La-Ni-Zn compound LaNi2Zn2 in I4/mmm by r²SCAN -> reflectance (450 nm) 61 %, reflectance (550 nm) 59 %, reflectance (633 nm) 59 %, reflectance (650 nm) 59 %
ordered Ba0.5Ca0.5Si2 in Pbam by r²SCAN -> reflectance (450 nm) 41 %, reflectance (550 nm) 45 %, reflectance (633 nm) 45 %, reflectance (650 nm) 46 %
Y-Mg-Al compound Y2MgAl in Fm-3m by r²SCAN -> reflectance (450 nm) 56 %, reflectance (550 nm) 56 %, reflectance (633 nm) 57 %, reflectance (650 nm) 56 %
Sc-Zr-Rh compound ScZr2Rh in Immm by r²SCAN -> reflectance (450 nm) 50 %, reflectance (550 nm) 58 %, reflectance (633 nm) 58 %, reflectance (650 nm) 58 %